crystal & case & theory & result \\
\hline
the first transition state in the aqueous cleavage of the Si-O bond of Si(OH)-O at a bridgehead of the cage Si(OSiH2O)3SiH (a cluster model of SiO2) by OH⁻ & 3 further explicit waters, etchant at 1 mol/L, associative path; at this point: Si-O forms and 2 H transfers & ωB97M-V/SMD//B3LYP-D4 & Si–O(leaving group) Wiberg bond index 0.60; net atomic charge of the silicon centre from intrinsic atomic orbitals 1.87 e; IAO-derived partial atomic charge on the O being displaced -1.02 e; Wiberg index of the developing Si···O bond 0.26 \\
intermediate in the aqueous cleavage of the Si-O bond of Si(CH3)2(CH2OC(O)(C(CH3)(=CH2)))-OCH3 by OH⁻ & 3 further explicit waters, etchant at 1 mol/L, associative path; at this point: adduct & ωB97M-V/SMD//B3LYP-D4 & Si–O(leaving group) Wiberg bond index 0.49; net atomic charge of the silicon centre from intrinsic atomic orbitals 1.50 e; IAO-derived partial atomic charge on the O being displaced -0.74 e \\
intermediate in the aqueous cleavage of the Si-O bond of Si(OH)3-OPO(OH)2 (a cluster model of phosphosilicate glass) by OH⁻ & 3 further explicit waters, etchant at 1 mol/L, associative path; at this point: adduct & ωB97M-V/SMD//B3LYP-D4 & Si–O(leaving group) Wiberg bond index 0.45; net atomic charge of the silicon centre from intrinsic atomic orbitals 1.87 e; IAO-derived partial atomic charge on the O being displaced -0.99 e \\
the second transition state in the aqueous cleavage of the Si-O bond of SiF3-OGe(OH)3 (a cluster model of SiGe's oxide) by water (helped by H3PO4) & 3 further explicit waters, etchant at 1 mol/L, associative path; at this point: Si-O forms & ωB97M-V/SMD//B3LYP-D4 & Si–O(leaving group) Wiberg bond index 0.67; net atomic charge of the silicon centre from intrinsic atomic orbitals 2.00 e; IAO-derived partial atomic charge on the O being displaced -0.97 e; Wiberg index of the developing Si···O bond 0.06 \\